First-principles data

DFT-PBEsol run on intermetallic LiHg3 (space group P63/mmc), neutral mercury-on-lithium antisite defect (Hg_Li), 24-atom supercell (remark: doubtful) finished: density of electronic states g(E) within roughly 0.4 eV on either side of the Fermi level = 0.276 states/eV per atom
DFT-PBEsol run on In4As3P (space group P-42m), S substituting for As (site 1 of 2), under +1.6% of biaxial strain in the (001) plane, 8.33% S finished: theoretical gap between the highest occupied and lowest unoccupied levels = 0.000 eV
DFT-r2SCAN run on CrFeO3 (space group R-3) finished: largest on-site spin moment = 3.767 Bohr magnetons
DFT-PBEsol run on carbon (space group Fd-3m), (110)-oriented surface, d_slab = 18.9 Å, hydrogen termination finished: electron affinity = 0.95 eV
PBE+D4 run on rock-salt InN (space group Fm-3m), (110) surface, 6.6 Å film finished: work function φ = 4.51 eV
PET-OMat-S (machine-learned potential) run on L12 AlCu3, (111)-oriented surface, 6.4 Å thin film finished: specific surface energy = 1.32 J m-2
DFT-PBEsol run on Pt2Si (space group I4/mmm), (100) surface, 9.9 Å film finished: density of electronic states g(E) within roughly 0.2 eV on either side of the Fermi level = 0.444 states/eV per atom
DFT-PBEsol run on S3Se2Zn5 (space group R3m), (11-20)-oriented surface, 5.8 Å thin film finished: specific surface energy = 0.47 J m-2
DFT-PBE run on intermetallic Zr2OsCu (space group P4/mmm), (110)-oriented surface, 6.9 Å thin film finished: work function φ = 4.00 eV
DFT-r2SCAN run on Nb2WV3C3 (space group R3) (remark: doubtful: the average over energy may be far from the value at the Fermi level itself, and can even change the other way) finished: density of electronic states g(E) within roughly 0.4 eV on either side of the Fermi level = 0.471 states/eV per atom
DFT-r2SCAN run on platinum(IV) selenide, sheet finished: ionization potential (IP) = 6.00 eV
DFT-r2SCAN run on β-thorium chloride, (110)-oriented surface, 14.9 Å thin film finished: electron affinity = 4.46 eV